With r2SCAN+rVV10, we obtain for an m-Hf0.5Zr0.5O2 (100) slab in vacuum (P21/c, 6 cation layers) (Hf and Zr in alternate planes, with 1 × (O added as a peroxide) on each face per 27 Å² cell) (remark: not checked against measurements) a spacing between cation layers 1 and 2 (counted from the face with the higher vacuum level) of 2.215 Å, a spacing between cation layers 2 and 3 (counted from the face with the higher vacuum level) of 2.794 Å, a spacing between cation layers 3 and 4 (counted from the face with the higher vacuum level) of 2.246 Å, a spacing between cation layers 4 and 5 (counted from the face with the higher vacuum level) of 2.796 Å and a spacing between cation layers 5 and 6 (counted from the face with the higher vacuum level) of 2.219 Å.

With r2SCAN+rVV10, we obtain for a free-standing (111) film of 5 cation layers cut from non-polar orthorhombic (Pbcn) ZrO2 (indexed on a 5.0 × 5.6 × 5.2 Å cell, in-plane lattice relaxed, with areas as cut, bare) (remark: not checked against measurements; the Pbcn crystal isn't quite a minimum; the film left that phase as it relaxed, and what it became depends on the search) a spacing between cation layers 1 and 2 (counted from the surface, mean of both faces) of 3.510 Å and a spacing between cation layers 2 and 3 (counted from the surface, mean of both faces) of 3.521 Å.

With r2SCAN+rVV10, we obtain for a free-standing (110) slab of tetragonal (P42/nmc) HfO2 with 6 cation layers (indexed on a 3.6 × 3.6 × 5.2 Å cell, with 2 HCl taken up on each face per 26 Å² cell) (remark: not checked against measurements; it may have no barrier to the lower form; only metastable) a spacing between cation layers 1 and 2 (counted from the surface, mean of both faces) of 2.496 Å, a spacing between cation layers 2 and 3 (counted from the surface, mean of both faces) of 2.545 Å and a spacing between cation layers 3 and 4 (counted from the surface, mean of both faces) of 2.527 Å.

With r2SCAN+rVV10, we obtain for an isolated slab of 4 cation layers cleaved from bulk rutile TiO2 (P42/mnm) along the (110) plane (bare) (remark: not checked against measurements) a spacing between cation layers 1 and 2 (counted from the surface, mean of both faces) of 3.255 Å and a spacing between cation layers 2 and 3 (counted from the surface, mean of both faces) of 3.357 Å.

With r2SCAN+rVV10, we obtain for a free-standing wurtzite (P6_3mc) ZnO(11-20) slab with 10 cation layers (in-plane lattice relaxed, with areas as cut, bare) (remark: not checked against measurements) a spacing between cation layers 1 and 2 (counted from the surface, mean of both faces) of 1.325 Å, a spacing between cation layers 2 and 3 (counted from the surface, mean of both faces) of 1.683 Å, a spacing between cation layers 3 and 4 (counted from the surface, mean of both faces) of 1.578 Å, a spacing between cation layers 4 and 5 (counted from the surface, mean of both faces) of 1.626 Å and a spacing between cation layers 5 and 6 (counted from the surface, mean of both faces) of 1.595 Å.